Q: What does ωB97M-V//ωB97X-D3(BJ) give for the gas-phase dissociation GeH3(OtBu) → GeH2(OtBu) + H (remark: not checked against measurements)?
A: The BDE at 0 K is 3.46 eV.

Q: What does HSE06-D3(BJ)//r2SCAN+rVV10 give for the reaction AlI* + F* + HI(g) → AlI2* + HF(g) at a top Al atom (originally bonded to 5 F) on fivefold-coordinated site on the α-AlF$_{3}$ (01$\bar{1}$2) surface (surface area of 1.92 nm² per cell) (remark: not checked against measurements; a state may be metastable)?
A: The ΔE of ligand uptake is 0.94 eV.